crystal & symmetry & system & functional & mean outward NN displacement Δr around the defect [Å] & maximum displacement of a host atom from its unrelaxed position [Å] \\
\hline
Al$_2$B$_4$N$_3$P$_3$ & C222 & neutral vacancy on the phosphorus sublattice (next to 4 B), calculated in a cell of 48 atoms & r2SCAN & 0.223 & 0.246 \\
FH$_{11}$Sc$_4$ & Cm & neutral vacancy on the scandium sublattice (next to 11 H), calculated in a cell of 32 atoms & r2SCAN & -0.229 & 1.688 \\